| Crystal | Space group | Functional | Remark | ω_max(Γ) [1/cm] |
|---|---|---|---|---|
| MgScTi | P3m1 | hybrid DFT (HSE06) | without LO-TO splitting | 259 |